First-principles data

low-density amorphous InGaZnO₄ (4.75 g/cm³), O atom (bonded to 1 In, 1 Ga and 1 Zn at 1.84 to 2.18 Å), quenched, defect-free, sample ID 5 by r²SCAN (remark: such values missed their lab check; a learned potential made the glass) => ¹⁷O quadrupole coupling C_Q (eQV_zz/h) 4.51 MHz, electric field gradient asymmetry parameter 0.06